Simulation summary

Crystal  Case  Method  Remark  Result
polar orthorhombic (Pca21) ZrO2 with Y on 6.25% of the cation sites, Sc on 6.25% of the cation sites and compensating vacancies on 3.12% of the O sites  stress-free, one quasi-random Zr28Y2Sc2O62 cell  DFT-HSE06  a more distorted form of the stress-free polar phase is lower  average low-frequency dielectric constant at constant strain 25.8; clamped static relative permittivity along a (long axis) 21.1; ε22(0), electronic plus ionic, at fixed strain 25.3; εc at fixed strain (static, polar axis) 30.9
W at the coincidence boundary between Ru (0001) and hexagonal wurtzite AlN (0001̄) terminated by N  one solute per 0.76 nm² of interface, lattice-matched at 4:3 surface cells with a 30° twist, mismatch strain of 0.5% and 0.5% taken up by AlN  DFT-r2SCAN  not checked against measurements; an idealized interface, with no sites tried inside the AlN  surface segregation energy E_seg^surf relative to substitution in bulk Ru, solute on the Ru fracture surface (negative if bound) -0.35 eV
gaseous Mo(allyl)2⁻  anion of: bis(allyl)molybdenum  ωB97M-V//ωB97X-D3(BJ)  a ground state's spin is unsure  spin multiplicity of the ground state 4
SiH₃ overlayer on NiSi(010) (mixed Ni/Si termination, b < a < c)  in-plane cell area 1.16 nm²  optB88-vdW//rev-vdW-DF2  not checked against measurements  adsorbate formation energy averaged over the layer, 3.5 nm⁻², with chemical potentials set by SiH₄(g) and H₂(g) -0.84 eV; adsorbate formation energy averaged over the layer, 4.3 nm⁻², with chemical potentials set by SiH₄(g) and H₂(g) -0.81 eV; adsorbate formation energy averaged over the layer, 5.2 nm⁻², with chemical potentials set by SiH₄(g) and H₂(g) -0.79 eV; adsorbate formation energy averaged over the layer, 6.9 nm⁻², with chemical potentials set by SiH₄(g) and H₂(g) -0.61 eV
an isolated pair of neutral O and Co atoms  lowest electronic state found, classical scattering by the repulsive part of the potential, Co striking O at rest, by laboratory energy  scalar-relativistic r2SCAN  not checked against measurements  Sn at 468 eV 310 eV Å²; Sn at 1405 eV 546 eV Å²; Sn at 4684 eV 926 eV Å²; Sn at 14051 eV 1220 eV Å²
freestanding ZrO₂ membrane with (110) faces and 8 cation layers, derived from the monoclinic P21/c polymorph  with 1 × (3 O → 2 N) substitution on each surface per 39 Å² cell  HSE06 on r2SCAN+rVV10 geometries  not checked against measurements; the k-mesh can miss a band edge  mean electron affinity χ of the two faces, referenced to the bulk conduction band minimum 1.27 eV
AlCl₃/Cl/Si₀.₅Ge₀.₅(100)-(2×1) with 1 ML Cl, i.e. one Cl per surface dimer atom  non-dissociative adsorption, θ = 0.82 nm⁻²  HSE06-D3//r2SCAN+rVV10  not checked against measurements; one random arrangement of the alloy  adsorption energy using one-half the total energy of free Al₂Cl₆ as the zero 0.02 eV
gaseous VO(OH)⁻  quartet, anion of: hydroxooxovanadium  B2GP-PLYP-D3(BJ)//ωB97X-D3(BJ)  the doublet is spin-contaminated, so the true gap may differ much  relative electronic energy of the doublet state (quartet = 0) 0.42 eV
gas-phase dissociative electron attachment e⁻ + ReO(NMe2) → ReO⁻ + NMe2  -  CCSD(T)//ωB97X-D3(BJ)  not checked against measurements; some of this molecule's thresholds have a large triples correction  thermodynamic threshold (T = 0 K) 2.36 eV
one Li atom on free-standing monolayer 1H-WS2 with one W vacancy  where it lands, in a periodic sheet of 80 atoms  r2SCAN+rVV10  -  HOMO energy relative to the vacuum level on the atom's side -5.23 eV; lowest unoccupied level relative to vacuum on the atom side -4.91 eV
GaAs (gallium arsenide)  O–As defect pair (O_{As}–As_{Ga}), lowest-energy structure taken separately for each charge  DFT-r2SCAN  -  relaxation volume ΔV_rel of the +1 charge state, Fermi energy at the valence band edge -15.2 Å^3; relaxation volume for q = +1, EF at the CBM 2.6 Å^3; sensitivity of the defect formation energy to biaxial tensile strain in the (001) plane, charge state +1, electron chemical potential at the VBM 79 meV/%; lowest slope of formation energy vs. tensile strain among defect orientations, uniaxial stress along [110], charge +1, Fermi level at the valence band maximum -27 meV/%; maximum strain derivative of the defect formation energy over orientations, uniaxial tension along [110], charge state +1, Fermi level at the VBM 104 meV/%
SiCl₄* → SiCl₃* + Cl* on Co/Si-terminated CoSi₂(110)  -  optB88-vdW//rev-vdW-DF2  the same calculation in rev-vdW-DF2 missed its lab check; the saddle is mainly another motion than the bond's breaking  reaction barrier measured from the adsorbed reactant 0.51 eV; transition-state energy referenced to the vapour-phase reactant -0.03 eV